{"formula": "Tl2ReCl6", "sg": "Fm-3m", "case": "(111) surface, 5.6 Å film", "xc": "DFT-r2SCAN", "remark": "not the ground state", "ionization potential [eV]": 6.19}
{"formula": "SnHfS4", "case": "P incorporated on the S sublattice (P_{S}) (next to 1 Hf and 2 Sn) in a sheet, 12.5% P", "xc": "LAK", "remark": "doubtful", "ionization potential [eV]": 6.76}
{"formula": "Hg2CdS2Se", "sg": "No. 36", "case": "(0 1 0)-oriented surface, 10.9 Å film", "xc": "DFT-PBEsol", "ionization potential [eV]": 5.57}
{"formula": "HfTe2Cl2", "sg": "C2/m", "case": "(001) surface, 12.9 Å film", "xc": "WC", "ionization potential [eV]": 5.05}